Computed values

We ran PBE on cubic Ba2ZrSnO6 (No. 225) (under uniaxial strain of +1.5% in the [111] direction) and found that its volume is 15 Å³ per atom.
We ran PBE on rhombohedral InGaNSb (No. 160) ((0001) in-plane biaxial strain of +2.4%, no out-of-plane cell relaxation) and found that its density of states within about 0.2 eV of the Fermi level is 0.218 states/eV per atom.